- In-Ga-Zn oxide (amorphous, 3:2:1 metal atomic ratio), O atom (of a hydroxyl; neighbours Zn at 2.00 Å (which has 4 O), In at 2.26 Å (5 O), In at 2.34 Å (6 O); H at 0.980 Å; 0.98 Å from the defect) at interstitial H (charge -1; as a hydroxyl; nearest metals In at 2.4 Å, Zn at 2.4 Å, In at 2.5 Å, Ga at 2.6 Å and In at 3.1 Å): HSE06 on r²SCAN geometries (remark: such values missed their lab check; a learned potential made the glass; metals trap two of the electrons, and in HSE06 such forms are almost never as stable as charge +1) ¹⁷O QCC (C_Q) -4.80 MHz, asymmetry parameter η of the electric field gradient tensor 0.62
- amorphous InGaZnO4 (a-InGaZnO4), O atom (bonded to 1 Ga and 2 Zn; 3.28 Å from the defect) at interstitial H (charge +1; as a hydroxyl; nearest metals In at 2.5 Å, Zn at 2.5 Å, Zn at 2.5 Å, Ga at 2.8 Å and Zn at 3.1 Å): r2SCAN (remark: such values missed their lab check; a learned potential made the glass; the sign means little, as η is near 1) ¹⁷O QCC (C_Q) 3.07 MHz, asymmetry parameter η of the electric field gradient tensor 0.94
- amorphous In-Zn oxide (In:Zn = 2:1), O atom (bonded to 1 In and 3 Zn; 2.62 Å from the defect) at an O vacancy with one H 3.8 Å away (charge -1; as H on metal; the missing O was bonded to 3 In and 1 Zn; the metals nearest to the vacant site are Zn at 1.8 Å, In at 1.8 Å, In at 2.2 Å, Zn at 2.9 Å and In at 3.2 Å): r2SCAN (remark: such values missed their lab check; a learned potential made the glass; it may ionize in a larger cell; metals trap two of the electrons, and in HSE06 such forms are almost never as stable as charge +1; the sign means little, as η is near 1) ¹⁷O QCC (C_Q) 2.00 MHz, asymmetry parameter η of the electric field gradient tensor 0.99
- amorphous InZnO_x (In/Zn = 1/5), O atom (bonded to 4 Zn; 3.48 Å from the defect) at interstitial H (charge +1; as a hydroxyl; nearest metals Zn at 2.3 Å, Zn at 2.4 Å, Zn at 2.6 Å, Zn at 2.7 Å and Zn at 2.8 Å): LAK on r²SCAN geometries (remark: such values missed their lab check; a learned potential made the glass; includes a lasting rearrangement of the glass) ¹⁷O QCC (C_Q) -1.03 MHz
- In-Ga-Zn oxide (amorphous, 2:3:1 metal atomic ratio), O atom (bonded to 3 Ga; 3.78 Å from the defect) at interstitial H (charge -1; as a hydroxyl; nearest metals Ga at 2.4 Å, Zn at 2.6 Å, In at 2.8 Å, Ga at 3.0 Å and Ga at 3.1 Å): r2SCAN (remark: such values missed their lab check; a learned potential made the glass; metals trap two of the electrons, and in HSE06 such forms are almost never as stable as charge +1; includes a lasting rearrangement of the glass) ¹⁷O QCC (C_Q) 5.48 MHz, asymmetry parameter η of the electric field gradient tensor 0.30
- amorphous In-Ga oxide (In:Ga = 1:2), O atom (bonded to 1 In and 2 Ga at 1.81 to 2.21 Å), defect-free, quenched sample 3: LAK on r²SCAN geometries (remark: such values missed their lab check; a learned potential made the glass) ¹⁷O QCC (C_Q) -4.44 MHz
- amorphous GaZnO_x (Ga/Zn = 1/1), O atom (bonded to 2 Ga and 2 Zn; to 2 Ga and 1 Zn without the defect; 3.75 Å from the defect) at interstitial H (charge -1; as H on metal; nearest metals Ga at 1.5 Å, Zn at 2.1 Å, Ga at 2.7 Å, Zn at 2.9 Å and Ga at 3.1 Å): r2SCAN (remark: such values missed their lab check; a learned potential made the glass; usually not the lowest form at this charge; includes a lasting rearrangement of the glass) ¹⁷O QCC (C_Q) 3.03 MHz, asymmetry parameter η of the electric field gradient tensor 0.24
- amorphous InGaO_x (In/Ga = 1/5), O atom (bonded to 1 In and 2 Ga; 3.75 Å from the defect) at an O vacancy holding one H (charge +1; as H on metal; the missing O was bonded to 1 In and 2 Ga; nearest metals Ga at 1.6 Å, Ga at 2.0 Å, In at 2.5 Å, Ga at 3.3 Å and Ga at 3.6 Å): HSE06 on r²SCAN geometries (remark: such values missed their lab check; a learned potential made the glass) ¹⁷O QCC (C_Q) 5.86 MHz
- amorphous InGaO_x (In/Ga = 1/1), O atom (bonded to 1 In and 2 Ga; 3.41 Å from the defect) at interstitial H (charge -1; as a hydroxyl; nearest metals Ga at 2.3 Å, Ga at 2.6 Å, In at 2.6 Å, Ga at 2.7 Å and In at 2.7 Å): LAK on r²SCAN geometries (remark: such values missed their lab check; a learned potential made the glass; metals trap two of the electrons, and in HSE06 such forms are almost never as stable as charge +1; includes a lasting rearrangement of the glass) ¹⁷O QCC (C_Q) 5.45 MHz
- amorphous In-Zn oxide (In:Zn = 1:2), O atom (bonded to 1 In and 2 Zn at 1.98 to 2.07 Å), defect-free, quenched sample 4: r²SCAN with semicore states (remark: such values missed their lab check; a learned potential made the glass) ¹⁷O QCC (C_Q) 3.54 MHz
- amorphous InGaO_x (In/Ga = 2/1), O atom (bonded to 2 In and 2 Ga; 3.94 Å from the defect) at interstitial H (charge +1; as a hydroxyl; nearest metals In at 2.3 Å, Ga at 2.4 Å, Ga at 2.7 Å, In at 3.0 Å and In at 3.2 Å): r2SCAN (remark: such values missed their lab check; a learned potential made the glass) ¹⁷O QCC (C_Q) 4.54 MHz, asymmetry parameter η of the electric field gradient tensor 0.84
- amorphous GaZnO_x (Ga/Zn = 5/1), O atom (bonded to 3 Ga at 1.85 to 1.89 Å) (the 3rd highest in coupling of 4 such), undefected host, quenched structure no. 8: LAK on r²SCAN geometries (remark: such values missed their lab check; a learned potential made the glass) ¹⁷O QCC (C_Q) 5.44 MHz
- amorphous In2O3 (a-In2O3), O atom (bonded to 4 In at 2.06 to 2.44 Å), undefected host, quenched structure no. 6: LAK on r²SCAN geometries (remark: such values missed their lab check; a learned potential made the glass) ¹⁷O QCC (C_Q) -2.18 MHz
- amorphous In-Ga oxide (In:Ga = 3:1), O atom (bonded to 2 In and 1 Ga; 3.66 Å from the defect) at interstitial H (charge -1; as a hydroxyl; nearest metals Ga at 2.3 Å, In at 2.7 Å, In at 2.8 Å, In at 2.9 Å and In at 3.1 Å): HSE06 on r²SCAN geometries (remark: such values missed their lab check; a learned potential made the glass; metals trap two of the electrons, and in HSE06 such forms are almost never as stable as charge +1; includes a lasting rearrangement of the glass) ¹⁷O QCC (C_Q) 5.67 MHz
- amorphous Ga2O3 (a-Ga2O3), O atom (bonded to 3 Ga; 2.73 Å from the defect) at an O vacancy holding two H (charge 0; as two H on metals; the missing O was bonded to 3 Ga; nearest metals Ga at 1.7 Å, Ga at 2.1 Å, Ga at 2.9 Å, Ga at 3.2 Å and Ga at 3.5 Å): LAK on r²SCAN geometries (remark: such values missed their lab check; a learned potential made the glass) ¹⁷O QCC (C_Q) 6.05 MHz
- amorphous In-Ga-Zn oxide (In:Ga:Zn = 1:4:1), O atom (bonded to 2 Ga and 1 Zn at 1.86 to 1.97 Å), defect-free, quenched sample 7: LAK on r²SCAN geometries (remark: such values missed their lab check; a learned potential made the glass) ¹⁷O QCC (C_Q) 3.86 MHz
- amorphous GaZnO_x (Ga/Zn = 2/1), O atom (bonded to 2 Ga and 1 Zn; to 2 Ga and 2 Zn without the defect; 3.59 Å from the defect) at an O vacancy holding two H (charge 0; as two H on metals; the missing O was bonded to 2 Ga and 2 Zn; nearest metals Zn at 1.7 Å, Ga at 2.0 Å, Ga at 2.2 Å, Zn at 2.4 Å and Zn at 3.5 Å): HSE06 on r²SCAN geometries (remark: such values missed their lab check; a learned potential made the glass) ¹⁷O QCC (C_Q) 5.53 MHz
- amorphous Ga-Zn oxide (Ga:Zn = 1:2), O atom (bonded to 4 Zn at 1.89 to 2.10 Å), defect-free, quenched sample 6: r²SCAN with semicore states (remark: such values missed their lab check; a learned potential made the glass) ¹⁷O QCC (C_Q) 2.86 MHz
- In-Ga-Zn oxide (amorphous, 1:2:1 metal atomic ratio), O atom (bonded to 1 In and 2 Ga; 3.21 Å from the defect) at interstitial H (charge +1; as a hydroxyl; nearest metals Ga at 2.3 Å, Ga at 2.6 Å, In at 2.7 Å, Ga at 2.8 Å and In at 3.0 Å): r2SCAN (remark: such values missed their lab check; a learned potential made the glass) ¹⁷O QCC (C_Q) 4.14 MHz, asymmetry parameter η of the electric field gradient tensor 0.56
- In-Ga-Zn oxide (amorphous, 1:1:2 metal atomic ratio), O atom (bonded to 1 In, 1 Ga and 1 Zn; 3.45 Å from the defect) at interstitial H (charge -1; as a hydroxyl; nearest metals Ga at 2.3 Å, Zn at 2.5 Å, Ga at 2.5 Å, Ga at 2.8 Å and Zn at 3.0 Å): HSE06 on r²SCAN geometries (remark: such values missed their lab check; a learned potential made the glass; metals trap two of the electrons, and in HSE06 such forms are almost never as stable as charge +1; includes a lasting rearrangement of the glass) ¹⁷O QCC (C_Q) 5.50 MHz
- amorphous InZnO_x (In/Zn = 5/1), O atom (bonded to 3 In and 1 Zn; to 4 In without the defect; 2.80 Å from the defect) at an O vacancy (charge +2; the missing O was bonded to 1 In and 2 Zn; nearest metals In at 2.2 Å, Zn at 2.3 Å, Zn at 2.5 Å, In at 3.2 Å and In at 3.7 Å): r2SCAN (remark: such values missed their lab check; a learned potential made the glass; the sign means little, as η is near 1) ¹⁷O QCC (C_Q) 3.06 MHz, asymmetry parameter η of the electric field gradient tensor 0.96
- In-Ga-Zn oxide (amorphous, 5:1:3 metal atomic ratio), O atom (bonded to 1 In, 1 Ga and 2 Zn at 1.93 to 2.23 Å), undefected host, quenched structure no. 5: r²SCAN with semicore states (remark: such values missed their lab check; a learned potential made the glass) ¹⁷O QCC (C_Q) -3.08 MHz
- In-Ga-Zn oxide (amorphous, 5:1:6 metal atomic ratio), O atom (neighbours Ga at 2.07 Å (which has 4 O), In at 2.16 Å (4 O), In at 2.18 Å (5 O), Zn at 2.18 Å (5 O); 2.15 Å from the defect) at an O vacancy (charge 0; the missing O was bonded to 2 In and 1 Ga; nearest metals In at 1.6 Å, Ga at 1.7 Å, In at 2.4 Å, Zn at 3.3 Å and In at 3.6 Å): LAK on r²SCAN geometries (remark: such values missed their lab check; a learned potential made the glass; it may ionize in a larger cell) ¹⁷O QCC (C_Q) -2.19 MHz, asymmetry parameter η of the electric field gradient tensor 0.73